DFT results

FeFr₂Se₂ [Ibam, no. 72] by r2SCAN+rVV10 -> ΔH_f -1.00 eV atom⁻¹
Mn₂CaRb₃F₉ [P3̄m1, no. 164] by r2SCAN+U -> ΔH_f -3.27 eV atom⁻¹
Ag3IrF8 [C2] by DFT-r2SCAN -> ΔH_f -1.43 eV atom⁻¹
Al₃MnTi₂ [P6₃/mmc, no. 194] by DFT-r2SCAN -> ΔH_f -0.39 eV atom⁻¹
Pt₂CeCaAs₂ [P3̄m1, no. 164] by DFT-r2SCAN -> ΔH_f -1.28 eV atom⁻¹
NiCoTi [P3̄m1, no. 164] by DFT-r2SCAN -> ΔH_f -0.25 eV atom⁻¹
C₁₁H₈BrHgI₂N₃O [C2/m, no. 12] by r2SCAN+rVV10 -> ΔH_f -0.08 eV atom⁻¹
Pt₂LaAs₂ [I4/mmm, no. 139] by DFT-r2SCAN -> ΔH_f -0.98 eV atom⁻¹
NbZrGe [P4/nmm, no. 129] by DFT-r2SCAN -> ΔH_f -0.77 eV atom⁻¹
Mn3Fe [Cmcm] by DFT-r2SCAN -> ΔH_f 0.08 eV atom⁻¹
Mo₄VNb₃ [Pmmm, no. 47] by DFT-r2SCAN -> ΔH_f -0.10 eV atom⁻¹
C20H30N10P2PtS2 [P-1] by r2SCAN+rVV10 -> ΔH_f -0.04 eV atom⁻¹
Ac₂IF₅ [Immm, no. 71] by DFT-r2SCAN -> ΔH_f -4.10 eV atom⁻¹
NpY₂N₄ [Pbam, no. 55] by DFT-r2SCAN -> ΔH_f -1.74 eV atom⁻¹
KRbTeO₄ [Ama2, no. 40] by DFT-r2SCAN -> ΔH_f -1.51 eV atom⁻¹
Y4PTe3 [Cmmm] by r2SCAN+rVV10 -> ΔH_f -1.69 eV atom⁻¹